- amorphous Si3N4 with 4.3 NH2 and 4.3 NH per nm², reaction C6H5S* + H2 → PhSH + H* at a full inhibitor layer of benzenethiol (bound by PhSH + NH2* → C6H5S* + NH3; 3.4 per nm²), 1.16 nm² cell, gas at 10 Pa: transition-state theory on r²SCAN+rVV10 (remark: this method missed its lab check on layers' densities and losses; its edge-sharing tetrahedra may be unusually reactive; one patch of a glass that a learned potential made; the slab has a lower form) Arrhenius activation energy E_a with the adsorbed state as initial state, T = 250 °C 2.16 eV, log10 of the first-order pre-exponential factor for reaction of the adsorbed species in s⁻¹ at 250 °C 10.5, log10[k(250 °C)/s⁻¹] for the adsorbed precursor state reacting -10.3, decadic logarithm of the reverse reaction rate constant, k in s⁻¹, at 250 °C -5.0, −k_B d ln k_des/d(1/T) of the gaseous product at 250 °C 0.64 eV, log10 of the attempt frequency for desorption of the volatile product in s⁻¹ at 250 °C 16.8
- rock-salt LaS, r2SCAN-optimized geometry: r²SCAN+SOC (remark: without dispersion, so weakly bound layers or chains may lie too far apart) ⟨v_F⟩ 7.87 ×10⁵ m/s
- thermal atomic layer deposition of Rh on Rh(111) from RhCl3 and SiH4, with RhCl3 dosed first, doses: 10 Pa for 2 s then 100 Pa for 10 s, with 5 s purges: a mean-field microkinetic model on r²SCAN+rVV10//rev-vdW-DF2 (worse than guessing on published processes) (remark: this model missed its lab check; some by-products' volatility is assumed; the slab's lower magnetic state isn't used; self-limited growth, with solid RhSi favoured) net Rh GPC at 200 °C 6.9 atoms/nm²
- clean a-InGaZnO4 slab, C atom (bonded to 3 H and N; one of 8 alike) of intact adsorbed Ti(NMe2)4, 0.86 nm⁻² coverage: r²SCAN+rVV10 (remark: one small patch, and a learned potential made the glass; at best metastable, as a reacted form is lower) smallest bonded C–H distance 1.09 Å, d_max(C–H) 1.10 Å, C-N bond distance 1.47 Å, height above the topmost non-hydrogen atom of the adsorbate-free surface 0.4 Å
- CoCl2(10-14), top Co atom (originally bonded to 5 Cl) carrying 1 CO, surface area of 1.49 nm² per cell: r²SCAN+rVV10 (remark: another spin state is close in energy) net Bader charge on the Co atom 1.23 e, total Bader charge on the ligands -0.02 e, outward atomic displacement of Co 0.32 Å, shortest surface bond of the Co atom 2.40 Å, number of bonds still linking the Co atom to the surface 5
- amorphous HfO2 surface with an OH density of 6.7 nm⁻², reaction O-H* + HfCp(NMe2)3 → O-Hf(C5H5)(NMe2)2* + HNMe2 (HfCp(NMe2)3 = (cyclopentadienyl)tris(dimethylamido)hafnium) at a full inhibitor layer of pyrrole (bound by pyrrole + OH* → C4H4N* + H2O; 3.3 per nm²), less one molecule per cell,, A = 1.19 nm² per cell: rev-vdW-DF2//r²SCAN+rVV10 (remark: not checked against measurements; a spectator ligand has slipped on or left its metal; one patch of a glass that a learned potential made) reaction energy before product desorption, relative to the separated reactants -0.05 eV
- COH/Al3Ti(110) (Al-terminated): optB88-vdW//rev-vdW-DF2 (remark: the same calculation in rev-vdW-DF2 missed its lab check) formation energy relative to CH4(g), H2O(g) and H2(g) 2.05 eV
- two-atom system of uncharged K and Se in free space, head-on impact, CM-frame energies, lowest electronic state obtained: scalar-relativistic Hartree-Fock (remark: not checked against measurements) apsis of the collision at 1 eV 2.167 Å, apsis of the collision at 3 eV 1.996 Å, apsis of the collision at 10 eV 1.698 Å, apsis of the collision at 30 eV 1.364 Å, apsis of the collision at 100 eV 1.055 Å, apsis of the collision at 300 eV 0.779 Å